Compound	Space group	System	Method	Result
Pb$_2$GeSiO$_8$	Pmmm	-	SevenNet-l3i5 (machine-learned potential)	formation energy -1.31 eV/atom
CeNi$_4$Si	Cmmm	biaxially strained by +0.75% in the (001) plane	GGA-PBE	volume 14.0 Å³/atom